First-principles data

monoclinic Fe₄NiPd₂Pt₂ [C2/m]; r²SCAN; worst-axis resistivity scaling figure of merit ρ_0 × λ 16.1 ×10⁻¹⁶ Ω m²; transport spin polarisation 70 %
monoclinic Pt₄AgB [C2/c]; r²SCAN; worst-axis resistivity scaling figure of merit ρ_0 × λ 18.2 ×10⁻¹⁶ Ω m²
monoclinic CuMnPtO₆ [C2/c]; r2SCAN+U; worst-axis resistivity scaling figure of merit ρ_0 × λ 94.3 ×10⁻¹⁶ Ω m²; transport spin polarisation 100 %
tetragonal Mg₅Zn₂Sn [I4/mcm]; r²SCAN; worst-axis resistivity scaling figure of merit ρ_0 × λ 15.8 ×10⁻¹⁶ Ω m²
hexagonal La₃IrGa₃Sn₂ [P6̄2m]; r²SCAN; worst-axis resistivity scaling figure of merit ρ_0 × λ 40.4 ×10⁻¹⁶ Ω m²
hexagonal Ca₃MnAl₃Si₂ [P6̄2m]; r²SCAN; worst-axis resistivity scaling figure of merit ρ_0 × λ 37.2 ×10⁻¹⁶ Ω m²; transport spin polarisation -12 %
orthorhombic UVC₂ [Pnma]; r²SCAN; worst-axis resistivity scaling figure of merit ρ_0 × λ 22.4 ×10⁻¹⁶ Ω m²
hexagonal CaNb₃Se₆ [P6₃/mcm]; r²SCAN; worst-axis resistivity scaling figure of merit ρ_0 × λ 120 ×10⁻¹⁶ Ω m²